Calculated properties

DD-r2SCAN gives N at the O position (N(O)) in o-HfO2 (space group Pca21, No. 29) (on the O site with 3 Hf neighbours at a mean 2.10 Å, net spin 1 μB at charge 0 and 0 μB at charge -1, in a metastable form at charge -1) (remark: such values missed their lab check) a vertical emission energy if radiative (electron capture at charge 0) of 2.78 eV, a vertical photoionization energy (electron release from charge -1) of 5.30 eV, a vertical emission energy if radiative (hole capture at charge -1) of 1.57 eV and a vertical photoionization energy (hole release from charge 0) of 4.09 eV.